Task: estimate the r²SCAN result for B 1s in BGa₃N₄ (Cm) (reference: ZrB2, in space group 191).
Answer: electron binding energy with the valence band edge E_v taken as zero 189.92 eV, BE shift 2.02 eV, initial-state contribution to the binding energy shift 0.73 eV and final-state relaxation component of ΔBE 1.28 eV

Task: estimate the r²SCAN result for CsCl-type CaPd (Pm-3m).
Answer: centroid of the Ca-projected phonon DOS 168 1/cm and centroid of the Pd-projected phonon DOS 73 1/cm